Ba₂Mg(BO₃)₂ [R3̄m, No. 166]
functional: r2SCAN meta-GGA
density: 5.05 g/cm³
energy above competing phases: -31 meV/atom
cohesive energy: 6.19 eV/atom

GeSe2 [C2/c]
functional: HSE06 hybrid DFT
calculated band gap: 1.9 eV
experiment: GeSe2 (amorphous): optical gap = 2.24 eV (298 K, approximate)